Computed values

Q: What does PBEsol ΔSCF on HSE06 geometries give for a Si atom (bonded to 1 O at 1.65 Å and 3 Si at 2.35 to 2.39 Å; 1.0 Å into the Si from the interface) in a stack of SiO2/Si(110) stack (remark: atoms' shifts narrowly missed their lab check; one small model of the interface; the frozen core made Si's shifts 12% too large in test molecules)?
A: The Si 2p core-level shift with respect to the mean binding energy in the silicon interior is 0.74 eV, the ΔEB(Si 2p, initial state) relative to the Si interior mean is 0.37 eV and the Si 2p final-state shift vs. the mean BE inside the Si layer is 0.37 eV.